First-principles data

According to r²SCAN, the recoil ejection of O from the surface of bare RuO2(110) (kick along the outward normal to the O atom, which has 2 O-Ru bonds to the surface and is outermost, 1.18 nm² cell at 0 K) has a pre-kick mean O-Ru bond length to the surface of 1.92 Å, an initial Bader charge of the O recoil atom of -0.76 e and an average net atomic charge (Bader) per Ru atom bonded to it before the recoil is applied of 1.81 e.